First-principles data

With DFT (r2SCAN), we obtain for a Si dangling bond with two C back-bonds and one N back-bond near the nitridated SiO₂/4H-SiC(11-20) interface (0.6 Å into the 4H-SiC from interface 2, total charge +1, reaction: Si-H + H on an anion → bare Si + H2) (remark: one path at one site in one model; the reactants have a lower arrangement; the same calculation in HSE06 missed its lab check) an energy of the initial state relative to the neutral dangling bond alone, H2 in the gas and a hole at the valence edge of 4H-SiC of -1.32 eV.